Computed values

1. Al8 Mo3 (space group C2/m, No. 12), one extra Mo atom, having taken the site of one Al, which it pushed off, cell with β = 101°: RPBE + dilute-defect thermodynamics (remark: not checked against measurements) effective defect formation energy in the stoichiometric compound at low temperature 5.16 eV
2. NiAl (space group Pm-3m), added Al atom, having taken the site of one Ni, which it pushed off: r2SCAN + dilute-defect thermodynamics (remark: not checked against measurements; a host atom left its site as it relaxed; may not be converged with the cell's size; may depend on the cell's size) effective defect formation energy in the stoichiometric compound at low temperature 5.87 eV